Simulation summary

* InGa$_{4}$Te$_{7}$ (Pmn2$_{1}$): TASK computed largest eigenvalue gap in the neighborhood of the Fermi level 1.670 eV, computed HOMO-LUMO energy gap ΔE$_{HL}$ 0.000 eV
* CaAl$_{2}$S$_{2}$Se$_{2}$ (Cccm): optB88-vdW computed largest eigenvalue gap in the neighborhood of the Fermi level 3.402 eV, computed HOMO-LUMO energy gap ΔE$_{HL}$ 3.402 eV
* Cs$_{3}$IrO$_{4}$ (I4/mmm), S incorporated on the O sublattice, 1 out of 16: HISS computed largest eigenvalue gap in the neighborhood of the Fermi level 1.994 eV, computed HOMO-LUMO energy gap ΔE$_{HL}$ 1.994 eV, net spin magnetization integrated over the cell 8 μ_B, maximum local spin moment 0.858 μ_B
* Al$_{7}$P$_{5}$As$_{2}$ (R3m): MS0 computed largest eigenvalue gap in the neighborhood of the Fermi level 1.785 eV, computed HOMO-LUMO energy gap ΔE$_{HL}$ 1.785 eV
* Sr3Ga3Ge2TaO14 (P321), In substituting for Ge, 1 in 4: HSE06 hybrid DFT computed largest eigenvalue gap in the neighborhood of the Fermi level 4.291 eV, computed HOMO-LUMO energy gap ΔE$_{HL}$ 0.527 eV, net spin magnetization integrated over the cell 1 μ_B, maximum local spin moment 0.596 μ_B
* NaFeO$_{2}$ (sodium ferrite) (Pc), Mn incorporated on the Fe sublattice, 1 out of 8: DFT (PBEsol) (remark: doubtful: it relaxed to a cell whose proportions differ from the given one's by over 8%) computed largest eigenvalue gap in the neighborhood of the Fermi level 0.590 eV, computed HOMO-LUMO energy gap ΔE$_{HL}$ 0.226 eV
* Ca4IrO6 (R-3c), Bi substituting for Ir, 1 in 4: DFT (PBEsol) computed largest eigenvalue gap in the neighborhood of the Fermi level 1.831 eV, computed HOMO-LUMO energy gap ΔE$_{HL}$ 0.000 eV
* Cd$_{4}$ZnS$_{4}$Se (Imm2), Hg incorporated on the Cd sublattice (site 4 of 4), 1 out of 12: HSE06 hybrid DFT computed largest eigenvalue gap in the neighborhood of the Fermi level 1.849 eV, computed HOMO-LUMO energy gap ΔE$_{HL}$ 1.849 eV
* Y$_{2}$ZnO$_{4}$ (C2/m), Lu incorporated on the Y sublattice (site 2 of 2), 1 out of 8: RS-DDH computed largest eigenvalue gap in the neighborhood of the Fermi level 5.481 eV, computed HOMO-LUMO energy gap ΔE$_{HL}$ 5.481 eV
* Cs$_{2}$NaAuF$_{6}$ (I4/mmm): DD-RSH-CAM (remark: doubtful) computed largest eigenvalue gap in the neighborhood of the Fermi level 6.391 eV
* sanmartinite (zinc tungstate), Te incorporated on the Zn sublattice, 1 out of 4: RS-DDH computed largest eigenvalue gap in the neighborhood of the Fermi level 2.866 eV, computed HOMO-LUMO energy gap ΔE$_{HL}$ 0.647 eV
* TiVO$_{4}$ (Pca2$_{1}$), Cr incorporated on the vanadium sublattice, 12.5% Cr doping: HSE06 hybrid DFT (remark: doubtful: the cells may differ in a second way, such as a distortion that only some of them made, so their differences needn't come from the stated change) computed largest eigenvalue gap in the neighborhood of the Fermi level 2.402 eV, computed HOMO-LUMO energy gap ΔE$_{HL}$ 2.402 eV